DFT results

According to DFT (PBE), CaZrO2S (P4/mmm) has an atomic volume of 18 Å3/atom.
At the DFT (PBEsol) level, HfO₆Sr₂Ti (Amm2) shows an atomic volume of 13 Å3/atom.
According to GFN1-xTB (tight binding), MoNbS₃Se (P3m1) (-0.5% uniaxial strain along [1-100]) has an atomic volume of 17 Å3/atom.
At the GFN1-xTB (tight binding) level, Si7C (P-43m) shows an atomic volume of 19 Å3/atom.